harmonic transition-state theory on r²SCAN+rVV10//rev-vdW-DF2 predicts that the reaction Sc(CH3NCH2)* → Sc* + CH3NCH2* on Sc/Si-terminated ScSi(010) (axes c < a < b) (remark: the same calculation in rev-vdW-DF2 missed its lab check on barriers) has a log10(kf/s⁻¹) at 200 °C of -7.6, a log10(kf/s⁻¹) at 300 °C of -3.9, a log10(kf/s⁻¹) at 400 °C of -1.3 and a lg(k_rev/s⁻¹) at 300 °C, site-normalised, unit coverages of 11.1. DFT-LDA predicts that rock-salt MgO with 4 Be for Mg in 16 formula units (one quasi-random cell, (001) film clamped to the lattice of NbN, space group P1) (remark: not checked against measurements; the rock-salt cell is far from its ideal form) has a mean in-plane stress (positive for tension) of 0.6 GPa. binary-encounter-Bethe (BEB) theory on G0W0 levels//ωB97X-D3(BJ) gives gaseous MoCp(CO) (name: carbonyl(cyclopentadienyl)molybdenum) (remark: not checked against measurements; a ground state's spin is unsure) a peak value of the total electron ionisation cross-section Q_ion of 23.1 Å² and an electron energy at the peak of the ionisation cross section of 70 eV. PBEsol on HSE06 geometries gives Y_Zr-La_Zr in ordered Hf₀.₅Zr₀.₅O₂ in Pc (polar orthorhombic phase, Hf and Zr in alternate (001) planes, charge -1, spin 1/2, about C1 symmetry, nucleus: La with 8 O at 2.29 to 2.94 Å, part of the defect, 2.29 Å from the atom with the most spin) (remark: this charge is never the stable one) a spin density integrated over the atom's Voronoi cell of 0.038 electrons. PBEsol ΔSCF on r²SCAN+rVV10 geometries gives a C atom (in CH3; bonded to 3 H, and to Si of the surface) of reacted HfCp2Me2 (split into C11H13FHf (with F from the slab, with no bond to the surface) and CH3 (on Si)) on β-Si₃N₄(0001) with 6.0 F and 6.0 NH per nm² (adsorbate coverage of 0.67 per nm²) (remark: not checked against measurements; other products may be lower) a core-level C 1s binding-energy shift (relative to C bonded to 3 H and Hf in gaseous HfCp2Me2) of 0.82 eV. transition-state theory on PBEsol with r²SCAN+rVV10's prefactor predicts that a single V adatom supported on a MoTe₂ monolayer sheet (remark: the same calculation in r2SCAN+rVV10 missed its lab check on barriers; a closer site of lower spin may have been missed) has a hop frequency per pathway in the easiest direction at 25 °C of 490 s⁻¹, a hop frequency per pathway in the easiest direction at 100 °C of 59000 s⁻¹, a hop frequency per pathway in the easiest direction at 250 °C of 1.4e+07 s⁻¹ and a hop frequency per pathway in the easiest direction at 400 °C of 2.9e+08 s⁻¹. rev-vdW-DF2 gives the band of the C-H stretch of CH bonded to two C and three Mo (mixed with the C-H stretch of CH bonded to two C, Mo and Pt; the higher in wavenumber of 2 such; one mode per cell) at the reacting site after the step Pt(MeCp)Me3 → Pt(MeCp)Me2* + Me* on bare molybdenum (110) substrate (A_cell = 1.1 nm²) (remark: not checked against measurements; other bonds also changed, which the equation doesn't show; the product may have lower forms) an integrated IR absorption intensity per cell, polarised along the surface normal of 0.0 km/mol. HSE06-D3(BJ)//r²SCAN+rVV10 gives the etch step (*Ge)2(*GeH)Ge(NH2) + HCl(g) → (*Ge)2GeCl(NH2) + *GeH2 (HCl breaking the Ge-Ge dimer bond) on hydrogen-passivated Ge(100)-2×1 surface with one hydrogen atom on each dimer atom (1.28 nm² slab model) (remark: r2SCAN+rVV10 missed its lab check on barriers; a higher saddle may lie on the way) a ΔETS vs. isolated reactants of 0.90 eV and a backward barrier of 1.61 eV. HSE06 hybrid DFT gives B_Ga-As_Ga in gallium arsenide (GaAs) (energetically preferred configuration in each charge state) a (+2/+1) charge transition level above the VBM at -1.5% hydrostatic volume change of 0.379 eV, a (+2/+1) charge transition level above the VBM at +1.5% hydrostatic volume change of 0.367 eV, a (+2/+1) transition level above the valence band maximum under -2% biaxial (001) in-plane strain, for the lowest-energy orientation of 0.282 eV, a (+2/+1) transition level above the valence band maximum under +2% biaxial (001) in-plane strain, for the lowest-energy orientation of 0.185 eV, an ε(+2/+1) − E_VBM for the lowest-energy orientation under [110] uniaxial stress at -1% strain of 0.296 eV and an ε(+2/+1) − E_VBM for the lowest-energy orientation under [110] uniaxial stress at +1% strain of 0.293 eV. r2SCAN meta-GGA gives an O atom (bonded to 3 Ga; 3.24 Å from the defect) at an O vacancy holding two H (charge 0; as two H on metals; the missing O was bonded to 3 Ga; nearest metals Ga at 1.7 Å, Ga at 2.1 Å, Ga at 2.9 Å, Ga at 3.2 Å and Ga at 3.5 Å) in Ga₂O₃ in the amorphous phase (remark: such values missed their lab check; a learned potential made the glass) a ¹⁷O NMR quadrupolar coupling parameter C_Q of 5.54 MHz and an EFG asymmetry parameter η of 0.13. PBEsol ΔSCF on r²SCAN+rVV10 geometries predicts that a Cl atom (bonded to Si; one of 2 alike) of intact adsorbed SiMeCl3 on (2×2) phase of fcc-site O on Ir(111) at 1/4 ML coverage (adsorbate coverage of 0.98 per nm²) (remark: its lab check passed, but had no case like this; at best metastable, as a reacted form is lower; the hole is probably overscreened in this small cell; a charge-transfer final state, so the main line may lie higher) has a BE(Cl 2p3/2) relative to the Fermi edge with single-line experimental calibration of 199.95 eV. LAK on r²SCAN geometries predicts that an In atom (bonded to 5 O; 3.73 Å from the defect) at an O vacancy holding one H (charge +1; as H on metal; the missing O was bonded to 2 In, 1 Ga and 1 Zn; nearest metals Ga at 1.9 Å, Zn at 2.1 Å, In at 2.3 Å, In at 2.7 Å and In at 3.2 Å) in amorphous InGaZnO_x (In/Ga/Zn molar ratio 3/2/1) (remark: such values missed their lab check, which had only other elements; a learned potential made the glass) has a ¹¹⁵In nuclear quadrupole coupling constant (C_Q) of 256 MHz. r2SCAN meta-GGA predicts that an O atom (bonded to 1 In and 4 Zn; 3.11 Å from the defect) at an O vacancy with one H 3.9 Å away (charge -1; as H on metal; the missing O was bonded to 1 In and 3 Zn; the metals nearest to the vacant site are Zn at 1.5 Å, Zn at 1.7 Å, Zn at 1.8 Å, Zn at 2.6 Å and Zn at 2.9 Å) in amorphous In-Zn mixed oxide with a molar In-to-Zn ratio of 1:3 (remark: such values missed their lab check; a learned potential made the glass; metals trap two of the electrons, and in HSE06 such forms are almost never as stable as charge +1) has a ¹⁷O NMR quadrupolar coupling parameter C_Q of 2.10 MHz and an EFG asymmetry parameter η of 0.62. r²SCAN+rVV10 predicts that the band of the antisymmetric deformation of GeH3 bonded to Si (4 modes per cell) at the reacting site after the step Ge2H6(g) → GeH3* + GeH3* (at the two atoms of one dimer (bare Si and bare Si)) on otherwise H-covered Si0.25Ge0.75(001)-2×1 (2.5 nm² cell) (remark: not checked against measurements; the product may have lower forms) has an integrated IR absorption intensity per cell, polarised along the surface normal of 2.8 km/mol. r2SCAN meta-GGA gives a Ga atom (with a share of the trapped electrons; neighbours O at 1.87, 1.90 and 1.93 Å; nearest metal Ga at 2.46 Å; 3.48 Å from the defect) at an O vacancy holding one H (charge -1; as H on metal; the missing O was bonded to 2 Ga and 1 Zn; nearest metals Ga at 1.6 Å, Zn at 1.8 Å, Ga at 3.1 Å, Zn at 3.4 Å and Ga at 3.5 Å) in amorphous Ga-Zn mixed oxide with a molar Ga-to-Zn ratio of 2:1 (remark: not checked against measurements; a learned potential made the glass; metals trap two of the electrons; without the cell's charged background, about 0.2 eV higher per unit of positive charge; with the core hole its sign may differ) an initial-state Ga 1s core-level binding energy shift relative to the Ga average in the defect-free film of -0.23 eV and a Ga 1s BE shift (initial state only, same atom, defective minus pristine) of -0.19 eV. PBEsol on HSE06 geometries predicts that P_Si-P_Si in disilicon dinitride oxide (Si₂N₂O) in Cmc2₁ (charge +1, spin 1/2, about C1 symmetry, nucleus: P with 3 N at 1.66 to 1.67 Å, part of the defect and with the most spin) (remark: this charge is never the stable one) has a spin density integrated over the atom's Voronoi cell of 0.435 electrons. r2SCAN meta-GGA predicts that vanadium replacing Al in aluminum nitride (AlN) (energetically preferred configuration in each charge state) (remark: not checked against measurements) has a relaxation volume in charge state +1 with the Fermi level at the valence band maximum of 1.7 Å^3, a relaxation volume for q = +1, EF at the CBM of 8.5 Å^3, a slope of defect formation energy vs. (001) biaxial tensile strain, charge state +1, Fermi level at VBM of 39 meV/% and a rate of change of formation energy with axial tensile strain, stress applied along [100] only, charge +1, electron chemical potential at the valence band maximum of 14 meV/%. r2SCAN meta-GGA gives Mo_Co at the Σ11 (113)[11̄0] symmetric tilt grain boundary in CaF2-type CoSi₂ (one solute per 0.94 nm² of GB, occupying the most loosely packed Co site) (remark: not checked against measurements) a segregation energy from its most stable form, off the lattice sites beside an empty Co site, in bulk CoSi2 (negative if bound) of -1.75 eV. rev-vdW-DF2 gives CH₃O(ads) → HCHO(ads) + H(ads) on Al/Cu-terminated η2-CuAl(001) in the b < c < a axis setting a carbon-hydrogen distance in the activated complex (bond being broken) of 1.75 Å, a TS imaginary mode frequency with a frozen slab (absolute value) of 903 cm-1, a net QTAIM charge on the adsorbate in the transition state of -1.28 e and a zero-point energy correction to the forward activation energy of -0.19 eV. PBE0-D3(BJ) on r²SCAN+rVV10 geometries predicts that one Kr atom in Al₃O₃N glass (most stable location in one simulation box, center-to-nearest-atom distance in undisturbed glass: 1.56 Å, shortest contact: Kr···O 2.78 Å) (remark: not checked against measurements; a learned potential made the glass; bonds of the glass change) has a ΔE_sol (free gas → dissolved state, negative if exothermic) of 2.03 eV. HSE06 hybrid DFT gives C on Si's site next to interstitial Na in alpha-quartz SiO2 in P3221 (in its lowest form at each charge) (remark: the pair may not be bound; the supercell may bias an open shell's anisotropy; not checked against measurements) a slope of defect formation energy vs. (001) biaxial tensile strain, charge state +2, Fermi level at VBM of 6 meV/%, a strain derivative of the defect formation energy for uniaxial stress along [100] (tensile strain positive), charge state +2, EF at the VBM, minimum over defect orientations of -47 meV/% and a max. dE_f/dε over orientations (uniaxial stress ∥ [100], tensile ε > 0, q = +2, EF = E_VBM) of 76 meV/%. harmonic transition-state theory on r²SCAN+rVV10//rev-vdW-DF2 gives the splitting of Ni(CH₂CHCH₂)₂* into Ni(CH₂CHCH₂)* and CH₂CHCH₂* on the silicon-terminated (111) face of NiSi₂ already carrying 5.2 adsorbed iodine atoms per square nanometer (lateral cell area: 1.15 nm²) (remark: the same calculation in rev-vdW-DF2 missed its lab check on clean surfaces' barriers; may be too fast, as any rise to the separated fragments isn't counted) a log10(kf/s⁻¹) at 200 °C of 10.7, a log10(kf/s⁻¹) at 300 °C of 11.1, a log10(kf/s⁻¹) at 400 °C of 11.5 and a log10 of the reactive uptake coefficient at 300 °C, excluding site blocking by the layer of 0.0. r²SCAN+rVV10 gives the reaction Si-O + HCl → Si-Cl + H-O of one molecule with one Si-O bond in amorphous HfSiO4 (at one 1.65 Å bond picked as typical, with the attacked Si bonded to 4 O, and the leaving O to 1 Si and 2 Hf at angles of 125° and 137° to the bond, at the transition state) (remark: a learned potential made the glass; the highest of 2 saddles; leaves out any barrier to the bond's final parting) a Bader charge on Si at the site of attack of 3.19 e, a leaving O Bader charge of -1.43 e, a Bader charge on the Cl atom of the molecule of -0.74 e and a QTAIM charge of the transferred H atom of 0.65 e. r²SCAN on r²SCAN+rVV10 geometries gives the reaction Si-H + H2S → Si-SH + H2 of one molecule with one Si-H bond in hydrogenated amorphous Si network (H₁₂Si₁₀₈) in which 10% of the atoms are H (bond length 1.5 Å at one typical site, Si under attack bonded to 1 H and 3 Si, leaving H to 1 Si) (remark: the same calculation in r2SCAN+rVV10 missed its lab check on reaction energies; a learned potential made the glass; some cells of the glass have a lower form) an E(reacted glass) + E(gas-phase by-product) − E(pristine glass) − E(gas-phase reactant) of 0.06 eV. ωB97M-V/SMD//B3LYP-D4 predicts that the aqueous cleavage of the Si-Ge bond of SiH2-Ge on an edge of a ten-atom cage cut from silicon and capped with H, as on a (100) face, with Si elsewhere (a cluster model of SiGe) by HF (plus 3 explicit H2O, etchant conc. 1 M, proceeding associatively) (remark: this method missed its lab check; no saddle was found, so a constrained structure stands in for it) has a G(TS2) − G(separated reactants) for the Si–Ge bond-breaking step at 25 °C of 94.6 kJ mol⁻¹. PW6B95-D3(BJ)//ωB97X-D3(BJ) gives Rh(CH₂CHCH₂)(CO)₂ + N₂O → RhO(CH₂CHCH₂)(CO)₂ + N₂ (O transfer, gas phase) (remark: the same calculation in ωB97M-V missed its lab check on transition metals' reaction enthalpies; a species has a lower, rearranged form) an enthalpy of reaction at 298 K of 46.8 kJ mol⁻¹. r²SCAN on HSE06 geometries gives a Se_O center in alpha-alumina in R3̄c (charge +1, spin 1/2, about C2 symmetry, nucleus: O with 4 Al at 1.83 to 1.98 Å, 2.92 Å from the atom with the most spin, mean of 2 alike) (remark: this charge is never the stable one; in a test radical the isotropic part was over 25% off the all-electron value) a Fermi contact hyperfine coupling a_iso of ¹⁷O of -3.86 MHz and an anisotropic ¹⁷O hyperfine coupling constant b (A∥ = a + 2b) of -2.41 MHz. HISS gives a Cu_Zr center in monoclinic zirconia (total spin moment of 0 μB in the -1 charge state and 1 μB in the -2 charge state) (remark: the spin is unsure; this method missed its lab check) a double acceptor level (-/2-) above Ev of 1.67 eV and a double acceptor level (-/2-) below Ec of 4.47 eV. r2SCAN meta-GGA gives an O atom (bonded to 3 In and 1 Ga; 2.68 Å from the defect) at an O vacancy holding one H (charge -1; as H on metal; the missing O was bonded to 2 In and 1 Ga; nearest metals Ga at 1.6 Å, In at 1.9 Å, In at 2.4 Å, In at 3.1 Å and Ga at 3.1 Å) in amorphous In-Ga mixed oxide with a molar In-to-Ga ratio of 2:1 (remark: such values missed their lab check; a learned potential made the glass; metals trap two of the electrons, and in HSE06 such forms are almost never as stable as charge +1) a ¹⁷O NMR quadrupolar coupling parameter C_Q of 2.01 MHz and an EFG asymmetry parameter η of 0.28. CCSD(T)//ωB97X-D3(BJ) predicts that the gas-phase insertion Si(CH3)3(N(CH3)2) + SiHCl → CH3N(CH3)Si(CH3)2SiHClCH3 has an enthalpy of reaction at 298 K of -186.0 kJ mol⁻¹. r2SCAN meta-GGA gives F on O's site in amorphous In-Ga-Zn oxide (In:Ga:Zn = 1:3:6) (at an O site originally bonded to Ga at 1.83 Å, Zn at 1.94 Å, Zn at 1.94 Å, Zn at 2.40 Å) (remark: a learned potential made the glass; not checked against measurements; one site in one model) a Fermi level, counted upwards from the conduction band minimum, at which the ion takes two electrons and parts into a neutral O vacancy and a distant ion (charge +1) of 0.59 eV. r²SCAN+rVV10 predicts that a surface Si atom (bonded to 3 C, and to S of the adsorbate; 0.1 Å above the adsorbate-free surface's top heavy atom) beside reacted EtSH (split into C2H5S (on Si) and H (on C)) on clean 4H-SiC(112̄0) surface (adsorbate coverage of 0.93 per nm²) (remark: other products may be lower) has a smallest bond length d(Si–C) of 1.82 Å, a length of the longest silicon–carbon bond of 1.92 Å and a length of the Si-S bond to the adsorbed species of 2.15 Å.